Al3Zr (space group I4/mmm), free-standing 0.79 nm diameter [110] nanowire, D023 structure, 16 atoms per repeat, as Al12Zr4, 300 K, current along the wire by PBEsol on rescaled r2SCAN geometries (remark: not checked against measurements; very sensitive to the Fermi level; run without spin, though it may be magnetic) -> Sharvin conductance at a Fermi-level offset of -0.2 eV 4.25 G₀, Sharvin conductance at a Fermi-level offset of -0.1 eV 3.12 G₀, Sharvin conductance at a Fermi-level offset of +0.1 eV 4.14 G₀, Sharvin conductance at a Fermi-level offset of +0.2 eV 4.84 G₀
fluorinated rutile SnO2(110), with 9.3 F per nm², ligand transfer F* + Sn(acac)2 → acac* + SnF(acac), which hands acac to a top Sn atom (originally bonded to 5 O and 1 F), 1.29 nm² cell by r2SCAN+rVV10 (remark: this method missed its lab check on barriers; a higher saddle may lie on the way; a lower path may exist; a structure isn't fully relaxed; its electronic state is in doubt; sensitive to the slab's thickness; the saddle may be that of another motion) -> overall barrier including desorption (largest rise from any state to a later one) 3.61 eV
a-GaZnO (Ga:Zn = 2:1), O atom (bonded to 2 Ga and 1 Zn; 3.19 Å from the defect) at an O vacancy (charge +2; the missing O was bonded to 3 Ga; nearest metals Ga at 1.9 Å, Ga at 1.9 Å, Ga at 2.1 Å, Ga at 3.2 Å and Zn at 3.5 Å) by HSE06 on r2SCAN geometries (remark: such values missed their lab check; a learned potential made the glass; includes a lasting rearrangement of the glass) -> nuclear quadrupole coupling constant C_Q of ¹⁷O 4.45 MHz
one-third dissociated H2S monolayer on zinc-blende ZnS(110) (one molecule per surface Zn, fragments SH and H), band of the S-H stretch of hydrogen-bonded SH2 bonded to Zn (the higher in wavenumber of 2 such; one mode per cell) at the reacting site before the step S-H* + MoO2Cl2 → S-MoO2Cl* + HCl, 1.2 nm² cell by r2SCAN+rVV10 (remark: rough for a hydrogen-bonded group) -> 0→1 transition wavenumber (Morse oscillator estimate) 2064 1/cm
lone bismuth adatom on monolayer WSe2 by HSE06+D3(BJ)//r2SCAN+rVV10 (remark: the same calculation in r2SCAN+rVV10 missed its lab check on metal adatoms) -> energy of adsorption from the free atom (negative for stable adsorption) -0.554 eV
hydroxylated monoclinic HfO2 (-111) facet with 2.3 terminal OH and 2.3 μ-OH groups per nm², surface Hf atom (bonded to 6 O, and to Cl of the adsorbate; 1.8 Å below the adsorbate-free surface's top heavy atom) beside the adsorbed product of the step O-H* + VOCl3 → O-VOCl2* + HCl, coverage 0.76 per nm² by PBEsol ΔSCF on r2SCAN+rVV10 geometries (remark: its lab check passed, but had no case like this; its calibration, in a metal, may not carry over; the product may have lower forms; less sure for a transition metal in a compound) -> Hf 4f7/2 binding energy (referenced to the vacuum level of the adsorbate-free surface, calibrated to one measured line) 21.04 eV
gas-phase dissociative ionization e⁻ + FeCpEt(CO)2 → FeCp(CO)2⁺ + C2H5 + 2 e⁻ by B2GP-PLYP-D3(BJ)//ωB97X-D3(BJ) (remark: not checked against measurements) -> thermodynamic threshold (T = 0 K) 9.54 eV
amorphous In-Zn oxide (In:Zn = 1:5), In atom (bonded to 5 O at 2.06 to 2.26 Å), defect-free, quenched sample 4 by DFT-r2SCAN (remark: such values missed their lab check, which had only other elements; a learned potential made the glass) -> quadrupole coupling constant C_Q of ¹¹⁵In 120 MHz, η (EFG) 0.44
AlSb (F-43m) with Be on 1.56% of the Al sites (2.7×10²⁰ cm⁻³), periodic array of neutral dopants, at the undoped r2SCAN+rVV10 lattice, no spin-orbit coupling by LAK on r2SCAN geometries (remark: the same calculation in HSE06 missed its lab check) -> optical hole mass with EF shifted rigidly in the undoped host bands to give the same hole count 0.405 m_e, unscreened Drude plasma frequency of the pure host with equivalent rigid-band hole doping 0.954 eV
adsorbed cobalt cluster of 6 atoms on clean monoclinic WO3(001), lowest form found, unreacted with the surface by HSE06+D3(BJ)//r2SCAN+rVV10 (remark: the same calculation in r2SCAN+rVV10 missed its lab check; may include a change of the surface itself; an atom lies within the surface; the program warned about an electronic state; the flat form isn't level) -> per-atom atomization energy of the supported cluster, to free atoms and the bare surface 2.52 eV, energy to split into supported clusters of 4 and 2 atoms -0.67 eV
a parallel bilayer of MgCl2 on ZrS2 in AbC CaB stacking, sites lettered from the bottom, anions in capitals, strained to a common lattice by DFT (LDA) (remark: not checked against measurements) -> ΔE_stack vs. AbC AbC 47.99 meV per unit cell, vdW gap d_vdW (atomic plane to atomic plane) 3.497 angstrom, electrostatic potential difference (vacuum above minus vacuum below) 140.7 mV
H-capped Si(111) with H bonded 1:1 to the top-layer Si atoms, C atom (in C2H2F3O2; bonded to 3 F and C) of reacted CF3COOH (turned into C2H2F3O2 (with H from the slab, on Si)), coverage 0.87 per nm² by HSE06 ΔSCF on r2SCAN+rVV10 geometries (remark: other products may be lower) -> C 1s binding energy (referenced to the vacuum level of the adsorbate-free surface, calibrated to one measured line) 297.24 eV
a-GaZnO (Ga:Zn = 1:2), O atom (neighbours Ga at 1.87 Å (which has 4 O), Zn at 1.89 Å (3 O), Zn at 1.92 Å (3 O); 2.69 Å from the defect) at an O vacancy holding one H (charge +1; as H on metal; the missing O was bonded to 1 Ga and 2 Zn; nearest metals Ga at 1.8 Å, Zn at 1.9 Å, Zn at 2.4 Å, Zn at 3.3 Å and Zn at 3.4 Å) by DFT-r2SCAN (remark: not checked against measurements; a learned potential made the glass; without the cell's charged background, about 0.2 eV higher per unit of positive charge; with the core hole its sign may differ) -> initial-state oxygen 1s core-electron binding energy minus its mean value in the film without defects 0.15 eV, initial-state ΔBE(O 1s) vs. the same atom without the defect 0.64 eV
a-MgSiO3, reaction Mg-O + H2 → Mg-H + H-O of one molecule with one Mg-O bond, at one 2.21 Å bond picked as typical, with the attacked Mg bonded to 5 O, and the leaving O to 2 Si and 1 Mg at angles of 90° and 120° to the bond by r2SCAN on r2SCAN+rVV10 geometries (remark: not checked against measurements; a learned potential made the glass; other bonds change too; the search is unsure in glasses with a metal) -> energy of the molecular precursor state relative to the gas-phase molecule plus the empty glass 0.05 eV
Ge(GeH3)2(OH)-GeH3 as a germanium cluster model, Ge-Ge bond oxidized by H2O2(aq) with HF(aq), 3 further explicit waters, etchant at 1 mol/L, its parts already together, multistep oxidation by ωB97M-V/SMD//B3LYP-D4 (remark: this method missed its lab check; ωB97M-V's barriers for Ge and SiGe are far above those from measured etch rates) -> ΔE‡_elec(gas) contribution to ΔG‡ (25 °C) 173.3 kJ mol⁻¹, implicit solvation term in ΔG‡ (25 °C) -77.7 kJ mol⁻¹, zero-point energy contribution to the Gibbs free energy of activation at 25 °C -5.5 kJ mol⁻¹, thermal enthalpy component of the free energy barrier at 25 °C 6.6 kJ mol⁻¹, ΔG‡ − ΔH‡ at 25 °C (entropic term, −TΔS‡) 40.4 kJ mol⁻¹
hexagonal BN, Al incorporated on the B sublattice complexed with Si incorporated on the B sublattice, at the measured lattice, charge -1 by DFT-r2SCAN (remark: such values missed their lab check) -> initial-state chemical shift of the nitrogen 1s binding energy, referenced to the perfect lattice, for the atom with the higher value of 2 distinct kinds lying 3.2 Å from the centre of the defect -1.35 eV, N 1s initial-state CLS (binding-energy scale, perfect-crystal reference) of one atom at a distance of 3.8 Å from the defect centre -1.41 eV, N 1s initial-state CLS (binding-energy scale, perfect-crystal reference) of one atom at a distance of 4.0 Å from the defect centre -1.51 eV